Computed values

Crystal	Symmetry	Case	Functional	Remark	Result
CuAl2	I4/mcm	unsupported (101) film with a thickness of 0.37 nm, made, [1-1-1] transport at 300 K, 6 atomic layers, two Al-terminated surfaces with an as-cut outer Al–Cu interlayer distance of 0.34 Å	PBEsol on rescaled r2SCAN geometries	not checked against measurements	Sharvin conductance per unit width with E_F shifted by -0.2 eV 5.21 G₀/nm; Sharvin conductance per unit width with E_F shifted by -0.1 eV 4.59 G₀/nm; Sharvin conductance per unit width with E_F shifted by +0.1 eV 4.28 G₀/nm; Sharvin conductance per unit width with E_F shifted by +0.2 eV 3.80 G₀/nm
RuAl	Pm-3m	unsupported (100) film with a thickness of 1.04 nm, made, 7 atomic layers, Al-terminated on both sides, ordered F adlayer of 5.6 atoms/nm² on the top surface, T = 300 K, transport along [010]	r²SCAN	not checked against measurements	ballistic conductance per unit width G/W 11.7 G₀/nm; specific ballistic conductance G_b/A 0.868 ×10¹⁵ S/m²; ratio of ballistic conductance per cross-sectional area to that of the bulk 0.685; CRTA conductivity divided by the bulk value at identical τ 0.595; fraction of the adsorbate-free film's ballistic conductance along the same lattice direction 1.15
Rh	Fm-3m	unsupported (111) film with a thickness of 1.32 nm, made, 6 monolayers, 300 K, transport along [1-21]	PBEsol on rescaled r2SCAN geometries	not checked against measurements; functionals differ widely on its moments	ballistic conductance per unit width G/W 31.9 G₀/nm; specific ballistic conductance G_b/A 1.89 ×10¹⁵ S/m²; ratio of ballistic conductance per cross-sectional area to that of the bulk 0.813; CRTA conductivity divided by the bulk value at identical τ 0.642
Ir	Fm-3m	free-standing 0.67 nm thick (111) film, 3 atomic layers, 300 K, current along [10-1]	r²SCAN	not checked against measurements	ballistic conductance per unit width G/W 18.1 G₀/nm; specific ballistic conductance G_b/A 2.10 ×10¹⁵ S/m²; ratio of ballistic conductance per cross-sectional area to that of the bulk 1.05; CRTA conductivity divided by the bulk value at identical τ 0.817